Simulation summary

With r²SCAN with half a core hole, we obtain for an O atom (neighbours Ga at 1.84 Å (which has 5 O), Ga at 1.89 Å (5 O), Zn at 1.94 Å (5 O)) in Ga-Zn-O in the amorphous phase (Ga:Zn at. ratio 2:1) (sample 5, generated by quenching, no defect introduced, smeared by 1 eV, energy axis anchored to the peak position measured for ZnO) (remark: not checked against measurements; a learned potential made the glass) an O K-edge absorption cross section at the 1st of 3 peaks of 1.46 Mb, a σ_peak (O K-edge, 2nd of 3 peaks) of 0.89 Mb and a σ_abs at the 3rd of 3 O K-edge peaks of 0.61 Mb.

With PBE0-D3(BJ)//ωB97X-D3(BJ), we obtain for the gas-phase protolysis Mo((CH3)3CN)2(N(CH3)2)2 + N2H4 → Mo((CH3)3CN)2(N(CH3)2)(NH2NH) + HN(CH3)2 (remark: the same calculation in ωB97M-V missed its lab check on activation energies) an activation enthalpy ΔH‡ at 298 K for the singlet pathway from isolated reactants of 32.5 kJ mol⁻¹.

With LAK on r²SCAN geometries, we obtain for an In atom (bonded to 5 O; 2.53 Å from the defect) at an O vacancy (charge +2; the missing O was bonded to 3 In; nearest metals In at 2.1 Å, In at 2.5 Å, In at 2.8 Å, Zn at 3.0 Å and Zn at 3.3 Å) in In-Zn-O in the amorphous phase (In:Zn at. ratio 2:1) (remark: such values missed their lab check, which had only other elements; a learned potential made the glass; includes a lasting rearrangement of the glass) a ¹¹⁵In C_Q of 159 MHz.

Calculations on a Ba substitutional on Mo in 2H-molybdenum ditelluride [P6_3/mmc] with DD-RSH-CAM (remark: this charge state isn't settled) yield a nearest-neighbor Ba-Te distance (charge state -3) of 3.09 angstrom and a displacement of Ba from the lattice site in charge state -3 of 0.04 angstrom.

Calculations on the reaction RuCp2* → Ru(cyclo[CCHCHCHCH])(Cp)* + H* on Ru(10-15) precovered with 11.8 H per nm² (1.69 nm² surface supercell) with harmonic transition-state theory on r²SCAN+rVV10//rev-vdW-DF2 (remark: the same calculation in rev-vdW-DF2 missed its lab check on clean surfaces' barriers; may be too fast, as any rise to the separated fragments isn't counted) yield a log10 of the reactive sticking coefficient at 300 °C, neglecting site blocking by the layer of 0.0.

With LAK on r²SCAN geometries, we obtain for the 108 O atoms in glassy Ga2O3 (no defects, quench #5) (remark: such values missed their lab check; a learned potential made the glass) a mean absolute ¹⁷O NQCC (C_Q) over all O nuclei of 4.87 MHz, a ¹⁷O QCC C_Q (mean magnitude over the 6 oxygen atoms coordinated to 2 metal centers) of 5.09 MHz, a ¹⁷O QCC C_Q (mean magnitude over the 94 oxygen atoms coordinated to 3 metal centers) of 5.05 MHz and a ¹⁷O QCC C_Q (mean magnitude over the 8 oxygen atoms coordinated to 4 metal centers) of 2.54 MHz.

With harmonic transition-state theory on optB88-vdW//rev-vdW-DF2, we obtain for the reaction AlH(CH3)2* → AlH(CH3)* + CH3* on the Al/Co termination of CoAl(110) precovered by Cl at 6.6 per nm² (0.91 nm² surface supercell) (remark: the same calculation in rev-vdW-DF2 missed its lab check on clean surfaces' barriers; the barrier may be too high, as the path starts above the reactants' lowest state; further bonds break past the saddle) a log10 of the forward rate constant in s⁻¹ at 200 °C of 6.5, a log10 of the forward rate constant in s⁻¹ at 300 °C of 7.4, a log10 of the forward rate constant in s⁻¹ at 400 °C of 8.0 and a log10 of the reactive sticking coefficient at 300 °C, neglecting site blocking by the layer of 0.0.

With r²SCAN on HSE06 geometries, we obtain for a vanadium substitutional on Si in 3C-silicon carbide [F-43m] (3C polytype, charge 0, spin 1/2, about D2d symmetry, nucleus: Si with 4 C at 1.87 to 1.89 Å, 3.1 Å from the atom with the most spin, mean of 8 alike) (remark: the isotropic part lacks core polarization) a Si-29 contact hyperfine constant of -29.5 MHz and a silicon-29 dipolar hyperfine coupling constant (A∥ − A_iso)/2 of -1.59 MHz.

With HSE06-D3(BJ)//r²SCAN+rVV10, we obtain for the etch step *OH + *OH → *O + H2O(g) (H2O forming from OH and a neighbouring OH; once the site has reacted with 2 HF) on clean hexagonal La2O3(0001) (1.20 nm² supercell) (remark: the initial surface may have a lower form) a calculated band gap of the thin slab before the reaction step, including surface states of 5.06 eV, a highest occupied level of the slab relative to the vacuum level before reaction of -6.13 eV and a lowest unoccupied level of the slab relative to the vacuum level before reaction of -1.07 eV.

Calculations on the complex formed by an O vacancy and a Ga substitutional on Zr in baddeleyite (zirconia) (ground-state structure at each charge state q) with DFT-r2SCAN (remark: not checked against measurements) yield a relaxation volume at charge +2, Fermi level at the top of the valence band of -4.2 Å³ and a relaxation volume for q = +2, EF at the CBM of -4.0 Å³.

With r²SCAN+rVV10, we obtain for a shorted metal-ferroelectric-metal structure of Pca2_1 HfO2(111) with Ru(0001) as top and bottom electrodes (6 cation planes thick, hcp Ru strained to fit the film, abrupt single-domain model, polarization counted from cubic fluorite, with 1/2 O added and 1/2 H added for each outermost cation at its top interface, polarized toward the top interface, at the interface that the polarization points toward) (remark: not checked against measurements) a d(outermost film cations–first electrode plane) of 3.07 angstrom, a vertical buckling in the electrode's terminating layer at the interface of 0.21 angstrom, a Bader charge per unit area of the electrode half nearer the interface of 4.40 e/nm², a mean Bader charge q_Bader of the film's outermost H of -0.31 e, a mean Bader charge q_Bader of the film's outermost O of -1.20 e and a greatest out-of-plane protrusion of the film's H atoms past its interfacial cation layer of 2.21 angstrom.

Calculations on a surface O atom (bonded to H and Hf, and to Zr of the adsorbate; accepting an H bond from O, donating an H bond to O; 0.2 Å below the adsorbate-free surface's top heavy atom) beside reacted Zr(NMe2)4 (turned into C8H26N4Zr (with H2 from the slab, on O)) on hydroxylated m-HfO2(-111) with 2.3 terminal OH, 2.3 bridging OH and 2.3 H2O per nm² (0.76 nm⁻² coverage) with r²SCAN ΔSCF on r²SCAN+rVV10 geometries (remark: its lab check passed, but had no case like this; other products may be lower) yield an O 1s core-level binding energy (CLBE, from the surface's pre-adsorption vacuum level, aligned to one measured peak) of 536.34 eV, an EB(O 1s) − EB(substrate O 1s) of 1.61 eV, an initial-state component of the O 1s binding energy shift with respect to the substrate line of 1.21 eV and a final-state relaxation term in BE(O 1s) − BE(substrate O 1s) of 0.40 eV.

With DFT-HSE06, we obtain for a C vacancy near the interface of SiO2 on the polar faces of 4H-SiC (model 3) (1.2 Å into the 4H-SiC from interface 1, the Si face, (0001), of 4H-SiC against SiO2, at a site bonded to 4 Si, Fermi level at the VBM of 4H-SiC, against graphite) (remark: one site in one model; the defect moves or rebonds away from this site; not checked against measurements) a formation energy (q = +2) of 1.51 eV and a formation energy (q = +1) of 3.02 eV.

Calculations on the gas-phase abstraction reaction (EtCp)Rh(CO)2 + CH3 → Rh(cyclo[C(CHCH3)CHCHCHCH])(CO)2 + CH4 with r²SCAN-D4//ωB97X-D3(BJ) (remark: the same calculation in ωB97M-V missed its lab check on activation energies) yield an enthalpy of activation at 298 K (doublet pathway, from separated reactants) of 18.3 kJ mol⁻¹.

Calculations on vanadium diffusion by exchange with a vacancy in tantalum disilicide [P6_222] (Ta-substitutional, in a pair with V_Ta, rich limits at Δμi = 0 or zero vacancy formation energy, whichever is reached first, without other compounds) with DFT-r2SCAN (remark: this method missed its lab check; an upper bound; diffusion in real samples may be far faster) yield an Ea for diffusion, equilibrium cv, Ta-rich of 9.04 eV and an Ea for diffusion, equilibrium cv, Si-rich of 7.66 eV.

With rev-vdW-DF2, we obtain for the band of the rock of CH3 bonded to N (the 2nd highest in wavenumber of 3 such; 2 modes per cell) at the reacting site after the step O-Mo(NMe2)3* → O-MoH(NMe2)2* + MeN=CH2 (earlier: Mo(NMe2)4 binds at O-H and loses NMe2 as HNMe2) on hydroxylated α-cristobalite SiO2(101) (single silanols, 4.9 OH/nm²) (1.6 nm² supercell) (remark: such values missed their lab check in r2SCAN+rVV10; the product may have lower forms) an intensity-weighted band center in the harmonic approximation of 1096 cm-1.

With HSE06//r²SCAN+rVV10, we obtain for H-terminated Ge(111) (one H per top Ge) with 1.6 O per nm² adsorbed (surface unit cell of 1.25 nm²) (remark: r2SCAN+rVV10 missed its lab check on level shifts) a valence-band maximum (VBM) of the upper half-slab on the absolute vacuum scale of -4.85 eV and a conduction band edge of the slab's upper half on the absolute (vacuum) scale of -3.70 eV.

With r²SCAN+rVV10//rev-vdW-DF2, we obtain for solid Ba2(C9H19N4)4 (C9H19N4 has SMILES CC(=CC(C)=NN(C)C)[N-]N(C)C) (molecular solid, space group: P-1, formula units per primitive cell: 1) (remark: the same calculation in rev-vdW-DF2 missed its lab check on differences between like compounds; melting and decomposition are ignored; a very soft mode may overstate the entropy and pressure) a log10 of the vapor pressure in Pa at 25 °C of -13.5, a log10 of the vapor pressure in Pa at 175 °C of -1.8, a log10 of the vapor pressure in Pa at 225 °C of 0.5, a log10 of the vapor pressure in Pa at 275 °C of 2.4 and an equilibrium sublimation temperature at p = 1 Torr of 540 K.

With PBE0-D3(BJ) on r²SCAN+rVV10 geometries, we obtain for the reaction Si-N + HCl → Si-Cl + H-N of one molecule with one Si-N bond in amorphous hydrogenated silicon-rich nitride (SiN:H) with 13 atomic percent hydrogen (simulation cell Si52N56H16) (one 1.76 Å Si–N linkage selected for low TS energy, attack at the Si center bearing 3 N and 1 Si, leaving N bridging 3 Si at 106° and 117° to the linkage) (remark: the same calculation in r2SCAN+rVV10 missed its lab check on reaction energies; the glass is a bond-switching model; the attacked bond doesn't fully break) a reaction energy ΔE referenced to the isolated molecule and the bare glass, negative if favorable of -0.52 eV.

Calculations on an In atom (bonded to 5 O; 2.79 Å from the defect) at interstitial H (charge -1; as a hydroxyl; nearest metals Zn at 2.5 Å, In at 2.7 Å, In at 2.8 Å, In at 3.0 Å and Zn at 3.1 Å) in amorphous In-Ga-Zn-O (In:Ga:Zn = 2:1:2) with HSE06 on r²SCAN geometries (remark: such values missed their lab check, which had only other elements; a learned potential made the glass; metals trap two of the electrons, and in HSE06 such forms are almost never as stable as charge +1; includes a lasting rearrangement of the glass) yield a ¹¹⁵In C_Q of 301 MHz.

With PBEsol on r²SCAN geometries, we obtain for an Y substitutional on Si in molybdenum disilicide [I4/mmm] (chemical-potential range limited by precipitation of the pure elements or by vacancies forming spontaneously, without other compounds as competing phases) (remark: not checked against measurements; may not be converged with the cell's size) a solution energy of Y under Mo-rich conditions, relative to bulk Y of 2.29 eV and a solution energy of Y under Si-rich conditions, relative to bulk Y of 3.19 eV.

Calculations on the reaction Ir(C2H4)2(Cp)* → Ir(cyclo[CCHCHCHCH])(C2H4)2* + H* on Si-terminated IrSi(011) (axes b < a < c) with rev-vdW-DF2 (remark: the barrier may be far too high, as the path may not begin at the reactant's lowest pose) yield a ZPE correction to the forward barrier of -0.15 eV.

Calculations on V_N near the interfaces of Si3N4 on polar-terminated Al0.25Ga0.75N (5.0 Å into the amorphous Si3N4 from interface 1, the metal face, (0001), of Al0.25Ga0.75N against Si3N4, total charge +1, reaction: among the atoms of the N vacancy + H2, a step that breaks Si-N, Si-N and H-H and forms H-Si, N-Si, Si-H, Si-H and Si-N) with DFT-HSE06 (remark: one path at one site in one model; not checked against measurements) yield an energy change of the reaction (products minus reactants) of -3.04 eV.

Calculations on Ga on In's site next to a vacancy of In in bixbyite In2O3 [Ia-3] (charge -1, on the In site with 6 O at 2.13 to 2.23 Å) with DFT-r2SCAN yield an In Bader charge (one atom, 4.6 Å from the defect center) of 1.95 e and an In Bader charge (one atom, 5.1 Å from the defect center) of 1.89 e.

Calculations on the aqueous cleavage of the Hf-O bond of Hf(OH)3-OZr(OH)3 (a cluster model of doped or mixed HfO2) by H3PO4 (3 further explicit waters, etchant at 1 mol/L, an alternative to the lowest path found, a path on which the metal first binds the new group) with PBE0-D3(BJ)/SMD//B3LYP-D4 (remark: this method missed its lab check; a structure keeps a stray imaginary mode; the metal has fewer neighbors than in many solids, so may react far more easily than its film; the metal may hold too few waters; ωB97M-V's barriers on metals are below measured ones; forms with a further bridge, which can be much lower, were left out) yield a Gibbs free energy barrier at 25 °C (largest rise from the reactants or any preceding minimum) of 57.3 kJ mol⁻¹.

Calculations on an O atom (bonded to 1 Ga and 3 Zn; 3.88 Å from the defect) at an O vacancy holding one H (charge +1; as H on metal; the missing O was bonded to 4 Zn; nearest metals Zn at 1.8 Å, Zn at 2.1 Å, Zn at 2.7 Å, Zn at 2.8 Å and Ga at 3.5 Å) in amorphous In-Ga-Zn-O (In:Ga:Zn = 1:3:6) with DFT-r2SCAN (remark: such values missed their lab check; a learned potential made the glass) yield an oxygen-17 quadrupolar coupling C_Q of 2.94 MHz and an electric field gradient asymmetry parameter of 0.60.

With ωB97M-V//ωB97X-D3(BJ), we obtain for gaseous Ni(OH)(iPr-amd) (name: (N,N'-diisopropylacetamidinato)(hydroxo)nickel) (remark: not checked against measurements; a ground state's spin is unsure) an IP_ad of 7.30 eV.

With HSE06-D3(BJ)//r²SCAN+rVV10, we obtain for the reaction PH2C(CH3)3(g) → PHC(CH3)3* + H* (dissociative adsorption; PHC(CH3)3 goes to the Al atom and H to the Sb atom) at two bonded surface atoms (bare Al and bare Sb) on adsorbate-free AlSb(110) (surface cell area 1.61 nm²) (remark: r2SCAN+rVV10 missed its lab check on barriers) an Ea from the adsorbed state of 1.63 eV, a transition-state energy relative to the separated reactants of 0.02 eV and a reverse activation energy of 0.64 eV.

With binary-encounter-Bethe (BEB) theory on Hartree-Fock orbitals with an ωB97M-V threshold, we obtain for gaseous Zn(NEtMe) (name: (ethylmethylamido)zinc) (remark: not checked against measurements) a ⟨σ_ion v⟩ for Maxwellian electrons at kT_e = 2 eV of 9.3e-16 m³/s and a ⟨σ_ion v⟩ for Maxwellian electrons at kT_e = 3 eV of 5e-15 m³/s.

With r²SCAN+rVV10, we obtain for the etch step (*N)2(*NH)SiF + HF(g) + HF(g) → (*N)2SiF2···*NH2 + HF(g) (HF adding across the Si-N back bond (to *NH), with a second HF as the proton's relay) on β-Si3N4(0001) with 6.0 NH2 and 6.0 NH per nm² (1.50 nm² cell) (remark: this method missed its lab check on barriers; a higher saddle may lie on the way) an Ea from the adsorbed state of 1.09 eV, a transition-state energy relative to the separated reactants of -0.63 eV, an Ea,reverse relative to an intermediate of 0.16 eV and an overall activation barrier including product desorption (maximum energy increase from any state to a subsequent one) of 1.76 eV.

With RPBE on r²SCAN geometries, we obtain for dissolved Li in Ag [Fm-3m] (remark: the same calculation in r2SCAN missed its lab check on differences between solutes) a Q_vac (equilibrium, from the most stable site) of 1.17 eV.

With DFT-r2SCAN, we obtain for an O atom (bonded to 4 Zn; 2.97 Å from the defect) (the higher in shift of 2 such) at an O vacancy with one H 2.3 Å away (charge -1; as H on metal; the missing O was bonded to 1 Ga and 3 Zn; the metals nearest to the vacant site are Zn at 1.3 Å, Ga at 1.5 Å, Zn at 2.0 Å, Zn at 2.4 Å and Zn at 3.5 Å) in amorphous Ga-Zn oxide (Ga:Zn = 1:5) (remark: not checked against measurements; a learned potential made the glass; metals trap two of the electrons, and in HSE06 such forms are almost never as stable as charge +1; without the cell's charged background, about 0.2 eV higher per unit of positive charge; with the core hole its sign may differ) an initial-state O 1s core-level shift (CLS) from the mean O binding energy in the defect-free film of 0.26 eV and an initial-state oxygen 1s core-electron binding energy minus that of the same atom without the defect of -0.11 eV.